Calculated properties

Compound, Symmetry, Functional, Result
La2Au3Al4Sb, #115, r2SCAN meta-GGA, La 5d partial density of states at the Fermi level per eV per La atom 0.61; La 4f partial density of states at the Fermi level per eV per La atom 0.10; Au 5d partial density of states at the Fermi level per eV per Au atom 0.074; Al 3p partial density of states at the Fermi level per eV per Al atom 0.27; Sb 5s partial density of states at the Fermi level per eV per Sb atom 0.059; Sb 5p partial density of states at the Fermi level per eV per Sb atom 0.21
Co6NiPt5, #71, r2SCAN meta-GGA, Co 3d partial density of states at the Fermi level per eV per Co atom 0.80; Ni 3d partial density of states at the Fermi level per eV per Ni atom 0.46; Pt 5d partial density of states at the Fermi level per eV per Pt atom 0.27
CaY3Mn4O12, #6, r²SCAN+U, Ca 3d partial density of states at the Fermi level per eV per Ca atom 0.005; Y 4d partial density of states at the Fermi level per eV per Y atom 0.008; Mn 3d partial density of states at the Fermi level per eV per Mn atom 0.18; O 2p partial density of states at the Fermi level per eV per O atom 0.049
K2AgCl3F, #71, r²SCAN+rVV10, Ag 4d partial density of states at the Fermi level per eV per Ag atom 0.93; Cl 3p partial density of states at the Fermi level per eV per Cl atom 0.36; F 2p partial density of states at the Fermi level per eV per F atom 0.31
Au2Zn8Ga, C2/m, r2SCAN meta-GGA, Au 5d partial density of states at the Fermi level per eV per Au atom 0.062; Zn 3d partial density of states at the Fermi level per eV per Zn atom 0.007; Ga 4s partial density of states at the Fermi level per eV per Ga atom 0.062; Ga 4p partial density of states at the Fermi level per eV per Ga atom 0.39
Pd3Au4Al4, #71, r2SCAN meta-GGA, Pd 4d partial density of states at the Fermi level per eV per Pd atom 0.19; Au 5d partial density of states at the Fermi level per eV per Au atom 0.062; Al 3p partial density of states at the Fermi level per eV per Al atom 0.31
In2Ga8Al, P4/mmm, r2SCAN meta-GGA, In 5s partial density of states at the Fermi level per eV per In atom 0.13; In 5p partial density of states at the Fermi level per eV per In atom 0.30; Ga 4s partial density of states at the Fermi level per eV per Ga atom 0.079; Ga 4p partial density of states at the Fermi level per eV per Ga atom 0.31; Al 3p partial density of states at the Fermi level per eV per Al atom 0.22
HoIr2, Fd-3m, r2SCAN meta-GGA, Ho 5d partial density of states at the Fermi level per eV per Ho atom 0.41; Ir 5d partial density of states at the Fermi level per eV per Ir atom 0.50
Ti8C3As2N3, #164, r2SCAN meta-GGA, Ti 3d partial density of states at the Fermi level per eV per Ti atom 0.58; C 2p partial density of states at the Fermi level per eV per C atom 0.063; As 4s partial density of states at the Fermi level per eV per As atom 0.015; As 4p partial density of states at the Fermi level per eV per As atom 0.25; N 2p partial density of states at the Fermi level per eV per N atom 0.086
LaAu4Al8Si, #139, r2SCAN meta-GGA, La 5d partial density of states at the Fermi level per eV per La atom 0.49; La 4f partial density of states at the Fermi level per eV per La atom 0.10; Au 5d partial density of states at the Fermi level per eV per Au atom 0.043; Al 3p partial density of states at the Fermi level per eV per Al atom 0.23; Si 3p partial density of states at the Fermi level per eV per Si atom 0.20
Ag5In3, #65, r2SCAN meta-GGA, Ag 4d partial density of states at the Fermi level per eV per Ag atom 0.052; In 5s partial density of states at the Fermi level per eV per In atom 0.14; In 5p partial density of states at the Fermi level per eV per In atom 0.41
La21Fe8C12Bi7, #225, r2SCAN meta-GGA, La 5d partial density of states at the Fermi level per eV per La atom 0.59; La 4f partial density of states at the Fermi level per eV per La atom 0.058; Fe 3d partial density of states at the Fermi level per eV per Fe atom 0.65; C 2p partial density of states at the Fermi level per eV per C atom 0.12; Bi 6s partial density of states at the Fermi level per eV per Bi atom 0.004; Bi 6p partial density of states at the Fermi level per eV per Bi atom 0.066